Formula	Symmetry	Functional	Volume per atom [Å³/atom]
K2CrO2	P-3m1	PBEsol+U	19.0